First-principles data

We ran r2SCAN+rVV10 on a Si atom (in C3H9Si; bonded to 3 C, and to F of the surface) of reacted SiMe3Cl (split into C3H9Si (on F) and Cl (on Al)) on F-covered AlN(0001) (3 F per 4 topmost Al) (θ = 1.00 nm⁻²) (remark: the slab has an unscreened polarization field; other products may be lower) and found that its shortest Si–C bond is 1.83 Å, its longest Si–C bond is 1.85 Å, its d(Si–F_surf) is 1.80 Å and its Δz above the uppermost heavy atom of the adsorbate-free surface is 1.8 Å.